DFT results

Ge3Sb2SeTe5 (space group Cm) by vdW-DF-cx (remark: doubtful) -> density of states within about 0.4 eV of the Fermi level 0.273 states/eV per atom
MgTaGe (space group P4/nmm) by DFT-HSE06 -> computed band gap 0.00 eV
YNp3H8 (space group Pm-3m) by DFT-PBEsol -> spin polarisation near the Fermi level 71.78 %, shear modulus (Hill average) 34.12 GPa, Young's modulus (Hill average) 90.18 GPa, highest zone-centre vibration of the computed cell 1129 cm⁻¹, largest spin moment on one atom 2.977 μB, energy of mixing from NpH2 and YH2 in the Fm-3m structure -0.530 meV/atom
TaSnS2Se2 (space group P-1) by r2SCAN+D3(BJ) -> density of states within about 0.4 eV of the Fermi level 0.314 states/eV per atom
Ag2BaIn4Rh(11-20) surface (space group R-3m), 6.9 Å thick layer by DFT-PBEsol -> density of states within about 0.2 eV of the Fermi level 0.551 states/eV per atom
PtRuScSn (space group I-4m2), Sb atom occupying a Sn lattice site, 1 out of 8 by HSE12 -> density of states within about 0.4 eV of the Fermi level 0.206 states/eV per atom
PdAg5 (space group Cmmm), Au substituting for Pd, 1 in 6 by DFT-HSE06 (remark: doubtful) -> substitution energy 0.30 eV
lithium aluminum telluride(110) surface (space group I-42d), 15.7 Å thick layer by DFT-HSE06 -> surface energy 0.37 J/m2